Computed values

O2 interacting with the +2%-strained Pt(111) slab carrying 3/4 ML of chemisorbed oxygen
functional: r2SCAN (VASP)
energy barrier for O2 dissociation: 1.37 eV
O2 adsorption energy (dissociative): 0.48 eV
surface work function φ prior to O2 adsorption: 6.40 eV

O2 on Rh(111) at -2% strain, with oxygen at 1/2 ML
functional: the mean of r2SCAN and BEEF-vdW
energy barrier for O2 dissociation: 0.71 eV
O2 adsorption energy (dissociative): -0.96 eV
surface work function φ prior to O2 adsorption: 6.48 eV

O2/Pd(111) system at 1/4 ML O precoverage
functional: the mean of r2SCAN and BEEF-vdW
energy barrier for O2 dissociation: 0.75 eV
O2 adsorption energy (dissociative): -0.91 eV
surface work function φ prior to O2 adsorption: 5.92 eV

O2/V(110) system at 1/2 ML O precoverage
functional: BEEF-vdW (VASP)
energy barrier for O2 dissociation: 0.00 eV
O2 adsorption energy (dissociative): -7.60 eV
surface work function φ prior to O2 adsorption: 5.58 eV